First-principles data

[r²SCAN] Zr4FeRh (space group I422): electrons per atom (filled shells, Zr 4d) = 3.1, band centre from the Fermi level (filled shells, Zr 4d) = -1.57 eV, electrons per atom (filled shells, Fe 3d) = 6.7, band centre from the Fermi level (filled shells, Fe 3d) = -2.64 eV, electrons per atom (filled shells, Rh 4d) = 8.3, band centre from the Fermi level (filled shells, Rh 4d) = -3.19 eV
[r2SCAN+rVV10 shifted to the HSE06 gap] tetragonal Cs2YbBr4 (space group I4/mmm, No. 139): onset of direct absorption at 1 per μm = 3.29 eV, calculated onset above band gap = 0.43 eV, onset of direct absorption at 10 per μm = 4.10 eV, direct absorption at 589 nm = 0.00 per μm, efficiency of an ideal solar cell 0.5 μm thick by direct absorption = 3.2 %
[r²SCAN] V4C2AsP (space group P-6m2): nearest neighbours (V–C) = 2.05 Å, nearest neighbours (V–P) = 2.41 Å, nearest neighbours (V–As) = 2.53 Å
[r2SCAN+U shifted to the HSE06 gap] TiSb3(PO4)6 (space group R3): calculated onset above band gap = 0.14 eV, onset of direct absorption at 10 per μm = 1.39 eV, direct absorption at 589 nm = 0.00 per μm, efficiency of an ideal solar cell 0.5 μm thick by direct absorption = 13.4 %
[r²SCAN] rhombohedral BaMg2Zn2Sn2 (space group R-3m, No. 166): plasma frequency = 3.35 eV, rms Fermi velocity = 7.21 ×10⁵ m/s, resistivity times mean free path = 33.9 ×10⁻¹⁶ Ω m², lowest plasma frequency = 2.63 eV, highest plasma frequency = 3.66 eV, resistivity times mean free path along best axis = 29.7 ×10⁻¹⁶ Ω m²
[r²SCAN] orthorhombic MoCrB2 (space group Amm2, No. 38): energy of formation = -0.44 eV per atom
[r2SCAN+rVV10] tetragonal ZnSnAs2 (space group P-4m2, No. 115): bulk over shear modulus = 1.83, longitudinal sound speed = 4.52 km/s, transverse sound speed = 2.54 km/s, mean sound speed = 2.82 km/s, Debye temperature = 288 K, minimum lattice thermal conductivity = 0.63 W/(m K) [measured: ZnSnAs2 (I-42d): transverse speed of sound = 2.49 km/s; ZnSnAs2 (chalcopyrite, I-42d): Debye temperature = 271 K]
[r2SCAN+rVV10] orthorhombic Ag2InGeSe4 (space group Pmn2_1, No. 31): mean Bader charge (Ag) = 0.33 e, mean Bader charge (In) = 1.05 e, mean Bader charge (Ge) = 0.88 e, mean Bader charge (Se) = -0.65 e